Calculated properties

PBE run on bismuth aluminum oxide BiAlO3 in R3m, +1.5% uniaxial strain along [11-20] finished: electron effective mass = 0.32 m_e